Simulation summary

TiNb2TaC4 (Pmm2) by r²SCAN -> resistivity at 300 K 24.1 μΩ cm
Ir6 Ru1 Ti1 (P4/mmm) by GGA-PBEsol -> resistivity at 300 K 14.9 μΩ cm
Ag1 Al1 Ni1 Zr1 (P3̄m1) by r²SCAN -> resistivity at 300 K 35.6 μΩ cm
C1 Ga1 Hf1 Nb1 (P6₃mc), on the lattice of HfNbCSn by GGA-PBEsol -> resistivity at 300 K 31.2 μΩ cm
C1 In1 Mo2 (R3m) by GGA-PBEsol -> resistivity at 300 K 23.1 μΩ cm
As1 Ga3 N1 P1 (P3m1), at 10 GPa by GGA-PBEsol (remark: doubtful) -> resistivity at 300 K 70.5 μΩ cm
TaZn3 (P-6m2), on the lattice of TaAu3 by r²SCAN -> resistivity at 300 K 39.2 μΩ cm
ordered NbZr₀.₅Ti₀.₅N₂ (P3m1), on the lattice of Hf2ZrTiN4 by r²SCAN -> resistivity at 300 K 63.8 μΩ cm
Hf2 Pt1 Zr1 (P4/mmm) by GGA-PBEsol (remark: doubtful) -> resistivity at 300 K 35.6 μΩ cm
Cu1 Pt1 Rh2 (I4/mmm), on the lattice of IrRh2Pt by r²SCAN -> resistivity at 300 K 16.4 μΩ cm
Mo1 Ni3 Ru3 Ti1 (P4mm) by GGA-PBEsol -> resistivity at 300 K 25.0 μΩ cm
Ca2AgAu (Amm2) by r²SCAN -> resistivity at 300 K 14.4 μΩ cm